DFT results

- amorphous GeO2, reaction Ge-O + NH3 → Ge-NH2 + H-O of one molecule with one Ge-O bond, at one 1.75 Å bond picked for a low transition state, with the attacked Ge bonded to 4 O, and the leaving O to 2 Ge at an angle of 160° to the bond: PBE0-D3(BJ) on r2SCAN+rVV10 geometries (remark: a learned potential made the glass) theoretical electronic gap of the cell at k = 0 before the gas molecule enters 5.89 eV, theoretical E$_g$ (supercell, Γ, pre-reaction complex) 5.62 eV
- densified a-SiO$_2$, reaction Si-O + HCl → Si-Cl + H-O of one molecule with one Si-O bond, for one 1.64 Å Si–O bond chosen for its low-energy transition state, attacked Si coordinated by 4 O, leaving O by 2 Si, Si–O–Si angle 133°: PBE0-D3(BJ) on r2SCAN+rVV10 geometries (remark: the glass is a bond-switching model; a higher saddle may lie on the way) theoretical gamma-point energy gap of the simulation cell at the TS geometry 6.99 eV